Sr3Ca3CuNi4O15 (#1)
functional: r2SCAN
energy of a vacancy of O in a face: 0.45 eV

V2O5 (P42/mbc), element: O
functional: r2SCAN+U
energy of a vacancy of O in a face: 1.70 eV

double perovskite Sm2NiMnO6, element: O
functional: r2SCAN+U
energy of a vacancy of O in a face: 2.29 eV

NiGa3V4O16 (#2), element: O
functional: r2SCAN+U
energy of a vacancy of O in a face: -0.09 eV